MoReS<sub>3</sub>Se in Cm, no. 8, 2D sheet, 1 layer
functional: r2SCAN+D3(BJ)
nearest-neighbor distance averaged over all atoms: 2.401 Å
vertical distance between the top and bottom atoms: 3.388 Å
a-axis length: 3.165 Å
lattice constant b: 5.557 Å